{"formula": "SrCaRh2O6", "sg": "C2/m", "xc": "SevenNet-0 (machine-learned potential)", "remark": "without LO-TO splitting", "highest zone-center phonon [cm-1]": 569}
{"formula": "Sr2OsBiO6", "sg": "#148", "case": "lattice parameters set to Ba2OsBiO6 values", "xc": "r²SCAN", "shear modulus (Hill average) [GPa]": 40.21, "Young's modulus (Hill average) [GPa]": 106.9, "elastic constant C11 [GPa]": 177.0, "elastic constant C12 [GPa]": 83.49, "elastic constant C13 [GPa]": 65.24, "elastic constant C33 [GPa]": 158.6}
{"formula": "Fe2S3", "sg": "P-31c", "xc": "HSE06", "volume [Å³/atom]": 15}
{"formula": "Mo2W2PdPt7", "sg": "#25", "case": "biaxially strained by +1.5% in the (001) plane", "xc": "PBEsol", "density of states within about 0.4 eV of the Fermi level [states/eV per atom]": 0.567, "energy relative to the unstrained cell [meV/atom]": 12.33, "mean in-plane stress, positive in tension [GPa]": 8.697}